DFT results

ScIn3O6 (R3), -3% uniaxial strain along [0001], other dimensions held by GGA-PBEsol -> applied uniaxial stress (σ > 0 for tension) -6.724 GPa
ZrTi2VSi4 (Pmmm), +1.5% shear strain between [100] and [010] by GGA-PBEsol -> mean nearest-neighbour distance 2.570 Å, shortest Ti–X distance (X in the first shell) 2.525 Å, longest Ti bond length in the first coordination shell 2.941 Å
zirconium germanate (ZrGeO4) (Cmmm, #65), ε_[100] = +2%, uniaxial by rigid-ion Morse (force field) -> strain energy 4.713 meV per atom, applied uniaxial stress (σ > 0 for tension) 6.757 GPa
Mg2GeO2Se2 (Cm) by GGA-PBEsol -> mean atomic volume 20.0 A^3/atom